{"compound": "YGa₃Al₂ (112̄0)", "space_group": "P3̄m1", "system": "d_slab = 11.3 Å", "method": "v2-sregTM", "density of electronic states g(E) within roughly 0.2 eV on either side of the Fermi level [states/eV per atom]": 0.518}